Computed values

Ga vacancy near the SiO2 interface on both polar faces of Al0.25Ga0.75N, 3.2 Å into the Al0.25Ga0.75N from interface 1, the metal face, (0001), of Al0.25Ga0.75N against SiO2, site bonded to 4 N; HSE06 (remark: one site in one model; shallow levels aren't counted; a broken-symmetry spin state); equilibrium trap charge state with the Fermi level at Ev of Al0.25Ga0.75N 1 e; lowest-energy charge state with the Fermi level at the Al0.25Ga0.75N CBM -3 e